We ran DFT-PBEsol on a neutral Ti vacancy (next to 6 Ge and 4 Si) in TiGeSi (F222) (36-atom cell, from the pure elements) and found that its formation energy is 3.7 eV.

When the $\mathrm{V_{Ti}}^{×}$ defect in Sc-Ti-Co compound ScTiCo$_{4}$ (F-43m, no. 216) (supercell size: 24 atoms, reference: pure elements) is calculated with DFT-PBE (remark: doubtful), the formation energy is 2.3 eV.

We ran DFT-PBEsol on a neutral W-on-Nb antisite in NbW2Si6 (C222) (36-atom cell, from the pure elements) and found that its formation energy is 0.9 eV.

We ran DFT-PBEsol on the $\mathrm{Sn_{Si}}^{×}$ defect (next to 4 Si) in ordered Sn$_{0.25}$Si$_{0.75}$ (P-4m2, no. 115) (32-site supercell, μ_Si at the Si-rich limit) and found that its formation energy is -0.3 eV.